Task: estimate the HSEsol result for the (010) surface plane of orthorhombic GeSc₂SeTe₃ [Imm2] (8.6 Å film).
Answer: calculated band gap 0.75 eV